Computed values

Formula; Case; Functional; Remark; ΔE of reaction with adsorbates at infinite separation [eV]
CHCCC(ads) → CHC(ads) + C2(ads) on Al3Ta(110) with Al termination; -; rev-vdW-DF2; not checked against measurements; 0.51
N2H4(ads) → NH2NH(ads) + H(ads) on MeCp-covered Ir(111) (1.9 MeCp/nm²); lateral cell area: 1.61 nm²; optB88-vdW//rev-vdW-DF2; not checked against measurements; -0.15